DFT results

Compound & Space group & Case & Method & Remark & Largest spin moment on one atom [μB] \\
\hline
PH4Br & P4/nmm & neutral H interstitial, 48-atom cell & r²SCAN+D3(BJ) & doubtful: differences from other cells or methods may come from unequal k-meshes, smearings or other settings & 0.578 \\